DFT results

Task: estimate the r2SCAN+rVV10 result for the previously adsorbate-free (-111) face of monoclinic-phase HfO2 in which 3.1 oxygen atoms per nm² have been exchanged for sulfur (1.31 nm² cell) (remark: from a provisional projection).
Answer: mean ICOHP of the intact Hf–O back bonds before modification, for surface Hf bonded to 1 S of the added atoms -4.73 eV and ⟨ICOHP⟩ of intact Hf–O backbonds, after modification, surface Hf with 1 added S -4.82 eV

Task: estimate the r2SCAN+rVV10 result for HBr-adsorbed β-Ga2O3(010) (rearranged, initially clean, 7.3 molecules/nm²) (1.37 nm² cell) (remark: a rebuilt layer, which a real surface needn't reach; from a provisional projection).
Answer: mean ICOHP of the intact Ga–O back bonds before modification, for surface Ga bonded to 1 Br of the added atoms -4.41 eV and ⟨ICOHP⟩ of intact Ga–O backbonds, after modification, surface Ga with 1 added Br -4.87 eV

Task: estimate the r2SCAN+rVV10 result for a structurally rearranged OH-functionalized amorphous InGaZnO4 surface following OH-to-Br ligand exchange at 3.4 nm⁻² (1.16 nm² cell) (remark: a rebuilt layer, which a real surface needn't reach; from a provisional projection; one patch of a glass that a learned potential made).
Answer: mean ICOHP of the intact In–O back bonds before modification, for surface In bonded to 1 Br of the added atoms -3.31 eV and ⟨ICOHP⟩ of intact In–O backbonds, after modification, surface In with 1 added Br -3.65 eV